r2SCAN run on orthorhombic ZrNiRhPt (Pmmm) finished: formation energy per atom = -0.8 eV atom⁻¹
r2SCAN run on tetragonal LiAg (I41/amd) finished: first-neighbor distance r(Ag–Ag) = 2.78 Å, first-neighbor distance r(Li–Li) = 2.78 Å
r²SCAN+SOC run on rhombohedral Ag3HS2 (R-3m) finished: r²SCAN bandgap including SOC = 1.87 eV
r2SCAN run on orthorhombic LaPd2Cu (Pnma) finished: main component Vzz of the EFG tensor at La = -6.84 ×10²¹ V/m², EFG asymmetry parameter η at the La site = 0.02, modulus of the lanthanum nuclear quadrupole coupling e²Qq/h = 34.1 MHz, highest La NQR frequency = 7.30 MHz, main component Vzz of the EFG tensor at Pd = 9.62 ×10²¹ V/m², EFG asymmetry parameter η at the Pd site = 1
r2SCAN run on MgAg2Sn (P4/mmm) finished: reflectivity for light of wavelength 450 nm = 74 %, reflectivity for light of wavelength 550 nm = 68 %, reflectivity for light of wavelength 633 nm = 64 %, reflectivity for light of wavelength 650 nm = 63 %
r2SCAN run on orthorhombic SrLaZn4 (Imm2) finished: unscreened intraband plasma energy = 3.36 eV, minimum unscreened plasma energy over polarizations = 3.01 eV, energy of the lowest plasmon mode = 11.80 eV, localised surface plasmon Q factor (−ε1/ε2) for 633 nm light = 0.57, total solar absorptance of an opaque surface = 35 %, luminous transmittance of a 10 nm thick film = 29 %
r²SCAN+U run on triclinic V4O3F9 (P1) finished: C11 = 77.1 GPa, C12 = 2.7 GPa, C13 = -8.7 GPa, C22 = 131 GPa, C23 = 33.8 GPa, C33 = 63.3 GPa
r2SCAN run on tetragonal Ti5VZn4 (P4/mmm) (remark: With all its spins parallel, the crystal lies 65 meV per spin above this order in r2SCAN, which is far less than in the model. So its spins don't follow the model, and none of these values can be relied on) finished: mean V spin moment together with the spin it induces in its surroundings = 2.38 μB
r2SCAN run on tetragonal Hf3Fe2Zn (P4/mmm) finished: calculated band-gap energy (incl. SOC) = 0.00 eV
r2SCAN run on monoclinic Co13Ga9 (C2/m) finished: number of electrons in occupied 3d states per Co atom = 7.9, cobalt 3d band centre (filled states only, Fermi level at zero) = -2.24 eV, number of electrons in occupied 4s states per Ga atom = 1.2, gallium 4s band centre (filled states only, Fermi level at zero) = -7.33 eV, number of electrons in occupied 4p states per Ga atom = 2.4, gallium 4p band centre (filled states only, Fermi level at zero) = -4.09 eV
r2SCAN run on monoclinic Zr6Ir5Pd (P2/m) finished: formation energy per atom = -0.8 eV atom⁻¹
r²SCAN+U+rVV10 run on monoclinic KCu2MnCl6 (C2/c) finished: plasma frequency = 0.43 eV, rms Fermi velocity ⟨v_F²⟩^(1/2) = 0.48 ×10⁵ m/s, resistivity–mean free path product (ρλ) = 141 ×10⁻¹⁶ Ω m², smallest principal plasma frequency = 0.26 eV, largest principal plasma frequency = 0.56 eV, ρλ along the most favorable axis = 84.2 ×10⁻¹⁶ Ω m²
r2SCAN run on rhombohedral Li4PaU3S8 (R-3m) finished: magnitude of ms(Pa) with SOC = 1.03 μB, magnitude of ms(U) with SOC = 2.31 μB
r2SCAN run on CsVO2(NO3)2 (P212121) finished: electron DOS effective mass = 8.1 m_e, effective density of states in the conduction band at 300 K = 5.8e+20 per cm³, CB1–CB2 separation = 0.00 eV, hole effective mass mh* = 31 m_e, mdh* = 16 m_e, effective DOS Nv (T = 300 K) = 1.6e+21 per cm³
r2SCAN run on hexagonal BaZn3F9 (P6/mmm) finished: volume-specific absorption cross-section σ_abs/V of a small sphere in H₂O (400–700 nm) = 3.3 μm²/μm³, volume-specific absorption cross-section σ_abs/V of a small sphere in H₂O (700–1350 nm) = 19 μm²/μm³
r2SCAN run on AuRu2O3F6 (Cm) finished: minimum Ru–O interatomic distance = 1.82 Å, minimum Ru–F interatomic distance = 1.87 Å, minimum Au–F interatomic distance = 2.09 Å
r²SCAN shifted to the HSE06 gap run on BaCa2Ti2O7 (I4/mmm) finished: static refractive index n(0) = 2.15, ε∞ = 4.61, 589 nm refractive index = 2.22, birefringence in the long-wavelength limit = 0.044, Δn(589 nm) = 0.050, reciprocal dispersive power = 21
r²SCAN+U run on rhombohedral GdCrF6 (R-3) finished: number of electrons in occupied 2p states per F atom = 5.6, VBM-referenced center of mass of the occupied F 2p partial DOS = -3.52 eV
r²SCAN+rVV10 run on triclinic C16H8Cl2N6NiO4 (P-1) finished: hole effective mass at 4 degrees from the crystallographic a direction = 4.7 m_e, hole effective mass at 4° from the normal to the ac plane = 31 m_e
r2SCAN run on Ti5Ga2Sb2 (Cmce) finished: modulus of the antimony nuclear quadrupole coupling e²Qq/h = 105 MHz, highest Sb NQR frequency = 29.6 MHz
r2SCAN run on tetragonal Ca2FePt3Si4 (P-4m2) finished: Fermi-level DOS including spin-orbit effects = 0.38 per eV per atom, cohesive energy per atom with spin-orbit coupling (SOC) = 5.14 eV atom⁻¹
r2SCAN run on TiAuGa (Immm) finished: mean Bader basin volume V_Bader of Ti = 11.2 Å3, mean Bader basin volume V_Bader of Au = 22.6 Å3, mean Bader basin volume V_Bader of Ga = 15.3 Å3
HSE06 run on tetragonal RaLa2ZnS5 (I4/mcm) finished: calculated Eg = 2.4 eV
r²SCAN+U shifted to the HSE06 gap run on K2CePuO4 (P2/m) finished: static refractive index n(0) = 1.97, ε∞ = 3.87, 589 nm refractive index = 2.09, birefringence in the long-wavelength limit = 0.200, Δn(589 nm) = 0.299, absorption threshold for vertical transitions at α = 1 μm⁻¹ = 2.38 eV